Calculated properties

* hafnium dioxide (space group No. 29), carbon-yttrium pair (C_O–Y_Hf), charge -1, at a 4-fold site of O, C1 symmetry, atom: the defect's C, with 1 O, 3 Hf and 1 Y as neighbours: r2SCAN ωE (stiffest axis, all other atoms clamped) 823 1/cm, middle principal Einstein frequency of the atom with the rest of the lattice held fixed 575 1/cm, ν̃_E (softest axis, all other atoms fixed) 548 1/cm
* dissociation of an isolated TaF5(AsH3) molecule into TaF4(AsH3) and F⁻ upon capture of a free electron: CCSD(T)//ωB97X-D3(BJ) (remark: not checked against measurements) minimum energy thermochemically required for the reaction at 0 K 2.86 eV
* HZO (space group No. 7), lanthanum-yttrium pair (La_Hf–Y_Zr), polar orthorhombic phase, Hf and Zr in alternate (001) planes, charge -1, spin 1/2, about C1 symmetry, nucleus: Y with 7 O at 2.16 to 2.37 Å, part of the defect, 6.97 Å from the atom with the most spin: r²SCAN on HSE06 geometries (remark: this charge is never the stable one; the defect's images may have set the spin's place) Voronoi spin population of the atom 0.000 electrons
* Al on Ga's site with added H near the interface of amorphous Al2O3 on β-Ga2O3(-201), 0.5 Å into the β-Ga2O3 from interface 1: HISS (remark: one site in one model; not checked against measurements) passivation reaction energy (negative if exothermic) exchanging atoms with H2 molecules (Fermi level at mid-gap of β-Ga2O3) -1.31 eV
* polar orthorhombic (Pca21) Hf0.75Zr0.25O2 with Ge on 3.12% of the cation sites, fully relaxed, one Hf23Zr8GeO64 special quasirandom structure (SQS), single-domain, x_1 along the long axis and x_3 along P, with P referenced to fluorite: HSE06 (remark: not checked against measurements) stiffness tensor element c11 324 GPa, stiffness tensor element c22 405 GPa, stiffness tensor element c33 405 GPa, stiffness tensor element c23 132 GPa, stiffness tensor element c13 90 GPa, stiffness tensor element c12 123 GPa
* bare wurtzite ZnO(10-10), Cl atom (in Cl2Ti; bonded to Ti, and to Zn of the surface) of the adsorbed product of the step TiCl3* → TiCl2* + Cl* (earlier: TiCl4 dissociates at its bond to Cl), coverage 0.75 per nm²: PBEsol ΔSCF on r²SCAN+rVV10 geometries (remark: its lab check passed, but had no case like this; the product may have lower forms) binding energy Eb of the chlorine 2p3/2 level with respect to the vacuum level of the surface without adsorbates (calibrated to one measured line) 203.81 eV
* amorphous In-Ga-Zn oxide (In:Ga:Zn = 4:1:1), In atom (bonded to 5 O at 2.08 to 2.22 Å), defect-free, quenched sample 7: LAK on r²SCAN geometries (remark: such values missed their lab check, which had only other elements; a learned potential made the glass) C_Q (e²qQ/h) of ¹¹⁵In -161 MHz
* bare anatase TiO2 (001) slab, etch step NF3(g) → 2 F (each on 1 Ti) + NF (on 1 O), with the surface's Ti-O and Ti-O parted (NF3 breaking its N-F bond), cell area 1.28 nm²: rev-vdW-DF2//r²SCAN+rVV10 (remark: not checked against measurements; the surface is metastable, as it has a lower form) energy barrier from the adsorbed state 0.21 eV, transition-state energy relative to the separated reactants -0.02 eV, activation barrier in the reverse direction 4.65 eV, overall energy barrier (largest energy rise from any state to any later state) 0.21 eV
* aluminum nitride, zirconium substitutional on aluminum (Zr_Al), -1 charge state with 2 unpaired e⁻: r2SCAN distance of the zirconium atom from its nominal lattice position 0.36 angstrom
* amorphous SnO2 network, one triplet O2 molecule, single-cell bottleneck, center-to-nearest-atom distance 1.37 Å in the pristine glass, closest approach 2.18 Å between O and Sn: r²SCAN on r²SCAN+rVV10 geometries (remark: not checked against measurements; a learned potential made the glass; bonds of the glass change; the search can miss sites where the gas takes an electron or reacts; what the saddle joins is unconfirmed; the barrier is only a lower bound for its path; the gas is partly an ion, which semilocal DFT favours; some of the gas's spin passes to the glass; a lower path may be missing) gas permeation barrier, taken as the maximum insertion energy along the easiest path through the glass with respect to the free gas 4.91 eV, migration barrier from the lowest-energy site to the highest saddle point on the most favorable path through the glass 2.91 eV
* SiF3 adsorbed on the silicon-terminated (112) face of tetragonal WSi2 already carrying 14.5 silicon adatoms per square nanometer, A = 1.24 nm²: rev-vdW-DF2 (remark: an adsorbed state may be short-lived; the search may have missed a lower arrangement of the layer) Bader charge on the adsorbate (net) -0.31 e, ΔWF on adsorption 0.32 eV, highest harmonic vibrational frequency of the adsorbate 891 1/cm
* clean Cu(100) single-crystal surface, ordered monolayer of the phosphonic acid C6H2F5O3P (R-PO(OH)2 → RPO3H* + ½ H2, R = pentafluorophenyl), 2.63 molecules/nm², 1 per cell: rev-vdW-DF2 (remark: this kind of calculation missed its lab check; such changes were mostly too negative) Φ_coated − Φ_uncoated -0.16 eV
* the reaction SiHI2* → SiI2* + H* on Si-terminated HfSi(210) (axes b < c < a): harmonic transition-state theory on RPBE//rev-vdW-DF2 (remark: an adsorbate has partly split) log10 of the forward rate constant in s⁻¹ at 200 °C 8.7, log10 of the forward rate constant in s⁻¹ at 300 °C 9.6, log10 of the forward rate constant in s⁻¹ at 400 °C 10.2
* HNMe2 adsorbed on fluorinated bixbyite In2O3(111), with 10.1 F per nm², not dissociated, surface concentration 0.56E14 cm-2: r²SCAN+rVV10 (remark: not checked against measurements; one of several forms of this termination) adsorbate binding energy Eb (more negative = stronger binding) -1.81 eV
* pristine rutile GeO2(110), etch step CH2F2(g) → CH2F (on 1 O) + F (on 1 Ge) (CH2F2 breaking its C-F bond), in-plane cell area of 1.07 nm²: r²SCAN+rVV10 (remark: sensitive to the slab's thickness) change in surface-normal dipole per cell with products adsorbed vs. the pre-reaction surface (outward positive) 0.18 e Å
* HfSiO4 (space group I41/amd), F on O's site next to Si on Hf's site, charge +1: r2SCAN (remark: such values missed their lab check) initial-state shift in O 1s core-electron binding energy (ΔCEBE) from its perfect-crystal value, for a single atom 3.7 Å from the defect center 0.56 eV, O 1s core-electron binding energy shift ΔCEBE referenced to defect-free bulk (initial-state model, mean of 2 atoms at a distance of 3.8 Å from the defect centre) 0.41 eV
* amorphous In-Ga oxide (In:Ga = 1:1), In atom (neighbours O at 2.06, 2.10, 2.15, 2.17 and 2.29 Å; nearest metal Ga at 2.96 Å; 3.76 Å from the defect) at an O vacancy (charge +2; the missing O was bonded to 3 Ga; nearest metals Ga at 2.0 Å, Ga at 2.2 Å, Ga at 2.3 Å, Ga at 3.2 Å and In at 3.5 Å): LAK on r²SCAN geometries (remark: such values missed their lab check, which had only other elements; a learned potential made the glass) C_Q (e²qQ/h) of ¹¹⁵In 180 MHz, electric field gradient asymmetry parameter 0.89
* COOH on Cp-precovered Rh(211) (1.7 Cp/nm²), A = 1.78 nm²: r²SCAN+rVV10//rev-vdW-DF2 (remark: the same calculation in rev-vdW-DF2 missed its lab check on clean surfaces; the search may have missed a lower arrangement of the layer; the slab's lower magnetic state isn't used) formation energy referenced to gas-phase H2O, CH4 and H2 0.95 eV
* amorphous indium zinc oxide (In:Zn = 2:1 in atomic ratio) with interstitial oxygen, site hosting a peroxide (O₂²⁻) unit at defect charge 0, one O lying 2.11 and 2.23 Å from two In atoms, the other 1.97 Å from Zn and 2.20 Å from In: HSE06 (relaxed in HSE06) (remark: a learned potential made the glass; not checked against measurements, and a related check on crystals missed; the RPA puts such levels lower in energy; one site in one model; includes a lasting rearrangement of the glass) trap depth Ec − Et (0/−2) 0.78 eV
* Sc-doped GaAs (F-43m, 6.25% of Ga sites substituted, 1.4×10²¹ cm⁻³), periodically repeated neutral dopants, lattice constants fixed at the undoped r2SCAN values, no SOC: HSE06 on r²SCAN geometries (remark: not checked against measurements) energy of the L valley above the CBM (undoped) 0.414 eV, change with doping in the height of the L valley above the conduction band edge -0.090 eV
* zircon (ZrSiO4), fluorine substitutional on oxygen (F_O), N↑ − N↓ equivalent to 1 μB at q = 0 and 0 μB at q = -1, higher-lying local minimum at q = 0: DD-r²SCAN (remark: one charge is never the lowest (negative U)) total mass-weighted distortion ΔQ (0/-1) 2.26 amu^½ Å, maximum atomic displacement between charge states 0 and -1 0.19 angstrom
* amorphous Ga-Zn-O with Ga:Zn = 5:1, O atom (bonded to 2 Ga and 1 Zn at 1.83 to 1.97 Å) (the higher in coupling of 2 such), undefected host, quenched structure no. 7: r²SCAN with semicore states (remark: such values missed their lab check; a learned potential made the glass) nuclear quadrupole coupling constant C_Q of ¹⁷O 5.45 MHz
* Ti2AlN (space group No. 194), vacancy-assisted manganese migration, substituting for Al, as a complex with a vacant Al site: RPBE on r²SCAN geometries (remark: the same calculation in r2SCAN missed its lab check; diffusion in real samples may be far faster) diffusion activation energy at the equilibrium vacancy concentration, bulk Al reference 3.69 eV
* 4H-SiC (space group P63mc), B on Si's site next to S on C's site, 4H polytype, charge 0, spin 1/2, on the hexagonal site of C and the hexagonal site of Si, about Cs symmetry, nucleus: Si with 4 C at 1.88 to 1.90 Å, 2.83 Å from the atom with the most spin: PBEsol on HSE06 geometries (remark: the cell is far too small for this state; sensitive to the k-mesh; the isotropic part lacks core polarization) isotropic HFCC of ²⁹Si 0.84 MHz, anisotropic ²⁹Si hyperfine constant b (A∥ = a + 2b) -1.73 MHz